Calculated properties

According to vdW-DF-C09, RuPt in P4/mmm (+2.25% shear strain between [001] and [100]) has a lowest optical phonon at the zone centre (negative if imaginary) of 154.0 cm⁻¹.